Task: estimate the PBEsol on HSE06 geometries result for a Li–Mg defect pair (LiGa–MgGa) in GaN (gallium nitride) (charge -1, spin 1, about Cs symmetry, nucleus: N with 2 Ga at 1.92 Å, 1 Mg at 2.04 Å and 1 Li at 2.19 Å, with the most spin).
Answer: isotropic ¹⁴N hfcc 7.99 MHz, axial part b of the ¹⁴N hyperfine interaction (A∥ = a<sub>iso</sub> + 2b) 12.2 MHz, ¹⁴N nuclear quadrupole coupling constant 2.87 MHz and spin density integrated over the atom's Voronoi cell 0.607 electrons